We ran r²SCAN+rVV10 on C3 S1 Ta6 in R-3m, No. 166 and found that its spin polarization P of the electric current (P < 0 for minority spin) is 0.0 %. When TlHgSeS in C2 is calculated with r²SCAN+rVV10, the magnetic moment per atom is 0.00 μ_B/atom. We ran r²SCAN+rVV10 on LuGeSe3 in R-3 (gap: HSE06, wavelength: 589, thickness: 500) and found that its calculated Kane energy E<sub>P</sub> of the lowest direct interband transition is 0.11 eV. When Ba1 Bi1 Li1 in P-6m2, No. 187 is calculated with r²SCAN+rVV10, the volume is 33.3 A^3/atom. When As1 In2 Sb1 in P-4m2, No. 115 is calculated with DFT-r2SCAN, the D<sub>calc</sub> is 5.57 g/cc, the energy above the lowest-energy combination of other phases is 25 meV per atom, the energy of cohesion is 2.85 eV per atom and the density of states at the Fermi level is 0.00 per eV per atom. When ZnIn<sub>2</sub>Se<sub>4</sub> (zinc indium selenide) in I-4, No. 82 is calculated with DFT-HSE06, the calculated energy gap is 1.94 eV. Experimentally, ZnIn2Se4 (I-4) has a band gap of 1.82 eV (defect chalcopyrite, 298 K). We ran r²SCAN+U on CoF<sub>4</sub> (cobalt tetrafluoride) in C2/c, No. 15 and found that its calculated smallest valence-to-conduction band separation at the same k-point is 1.40 eV. We ran rev-vdW-DF2 on As<sub>2</sub>Se<sub>3</sub> (arsenic selenide) in C2, No. 5 and found that its magnetic moment per atom is 0.00 μ_B/atom. When KFeO3 in Fd-3m (double counting: following, kelvin: 600) is calculated with PBEsol+DMFT at 600 K, paramagnetic, the gap in the paramagnetic DMFT spectral function is 0.9 eV, the largest long-time local moment (z component, paramagnetic DMFT) is 2.9 Bohr magnetons and the highest DMFT-calculated instantaneous local moment along the quantization axis is 3.14 Bohr magnetons. When Au2 P2 Tl1 in Cmcm, No. 63 is calculated with DFT-r2SCAN, the Au d bandwidth W<sub>d</sub> (middle 80% of filled states) is 3.14 eV. We ran r²SCAN+D4 on As2 I4 O1 in P-1, No. 2 and found that its volume is 36.5 A^3/atom. When K1 La1 O6 Ru2 in Imm2, No. 44 (transition: Curie) is calculated with r²SCAN linear response, mean field, the mean-field T<sub>C</sub> from linear-response exchange parameters is 728 K. We ran r²SCAN+rVV10 on In2 Nb3 S6 in R32, No. 155 and found that its D<sub>calc</sub> is 4.92 g/cc, its energy above the lowest-energy combination of other phases is 13 meV per atom, its energy of cohesion is 5.12 eV per atom and its density of states at the Fermi level is 0.27 per eV per atom. When N5 Sc4 U1 in I4/mmm, No. 139 is calculated with DFT-r2SCAN, the formation enthalpy is -2.00 eV per atom. We ran r²SCAN+U on Ac6 Mn5 Ni1 O18 in P-3, No. 147 and found that its formation enthalpy is -2.96 eV per atom. We ran DFT-r2SCAN on K<sub>2</sub>SnF<sub>6</sub> (potassium hexafluorostannate(IV)) in Fm-3m, No. 225 and found that its magnetic moment per atom is 0.00 μ_B/atom.